Calculated properties

r2SCAN meta-GGA predicts that a film with its surfaces parallel to the (100) planes of Sc4GeS3 (slab thickness of about 8 Å) has an electron work function of 3.22 eV.